According to HSE06 on r2SCAN geometries, an O atom (bonded to 2 In and 2 Zn; to 1 In and 2 Zn without the defect; 1.89 Å from the defect) at an O vacancy (charge 0; the missing O was bonded to 1 In, 1 Ga and 2 Zn; nearest metals Zn at 1.7 Å, Zn at 1.7 Å, Ga at 1.7 Å, In at 2.4 Å and In at 3.4 Å) in a-InGaZnO4 (cooling rate 270 K/ps) (remark: such values missed their lab check; a learned potential made the glass; includes a lasting rearrangement of the glass) has a ¹⁷O quadrupole coupling constant (C_Q) of -2.22 MHz.